First-principles data

rhombohedral ZnSnAsSb (space group R3m), (11-20) facet, t_film = 10.6 Å
functional: PET-OMat-S (machine-learned potential)
surface energy: 0.42 J/m²